Simulation summary

We ran PET-OMat-S (machine-learned potential) on Mo8CrW (P-1) (remark: without LO-TO splitting) and found that its top zone-centre optical mode is 259 1/cm.